Calculated properties

Crystal & Symmetry & Functional & Result \\
\hline
TiNiSi-type NiMnGe(210) surface & - & r²SCAN & adsorption energy of H by r2SCAN -0.709 eV; adsorption energy of CO by r2SCAN -1.46 eV; adsorption energy of H less that of CO by r2SCAN 0.76 eV \\
In₃Ba₇O₂(001) surface & I4/mmm, No. 139 & r²SCAN & adsorption energy of H by r2SCAN -0.39 eV; adsorption energy of NH2 by r2SCAN -0.25 eV; adsorption energy of H less that of NH2 by r2SCAN -0.15 eV \\